Simulation summary

1. FeF$_{2}$ (ferrous fluoride), (001) slab, about 10 Å thick, with hydrogen in place of the outermost fluorine: LDA density of states within about 0.2 eV of the Fermi energy 0.451 states/eV per atom, electron spin polarization in an energy window around E$_{F}$ -77.75 %, maximum spin magnetic moment on a single atom 3.651 μB
2. Fe$_{2}$PtAl$_{3}$ (P4/mmm): PBEsol density of states within about 0.2 eV of the Fermi energy 0.733 states/eV per atom, electron spin polarization in an energy window around E$_{F}$ -42.47 %, Voigt–Reuss–Hill shear modulus 86.15 GPa, Young's modulus (Voigt–Reuss–Hill average) 225.4 GPa, elastic constant C$_{11}$ 242.6 GPa, elastic constant C$_{12}$ 180.7 GPa
3. Ni$_{2}$AuSn$_{2}$ (P3m1), (11$\bar{2}$0) facet, d$_{slab}$ = 4.3 Å: HSE06 density of states within about 0.2 eV of the Fermi energy 0.490 states/eV per atom
4. Ti$_{2}$Ru$_{3}$Ni$_{2}$Al$_{3}$ (P4mm), (110) facet, d$_{slab}$ = 8.5 Å: HISS density of states within about 0.2 eV of the Fermi energy 0.296 states/eV per atom
5. Ti$_{2}$InN, (11$\bar{2}$0) slab, thickness: approx. 9 Å, indexing: ordered cell, substitution: Ga for outermost In: HSE06 density of states within about 0.2 eV of the Fermi energy 0.392 states/eV per atom
6. ZrCoGe (Pnma), (010) facet, d$_{slab}$ = 7.8 Å: r2SCAN+rVV10 density of states within about 0.2 eV of the Fermi energy 0.772 states/eV per atom
7. Cu$_{3}$InSe$_{4}$ (I$\bar{4}$2m): HISS density of states within about 0.2 eV of the Fermi energy 0.519 states/eV per atom
8. Sc$_{3}$Zr$_{2}$N$_{4}$ (R$\bar{3}$m), (10$\bar{1}$1) facet, d$_{slab}$ = 11.0 Å: r2SCAN+SOC density of states within about 0.2 eV of the Fermi energy 0.468 states/eV per atom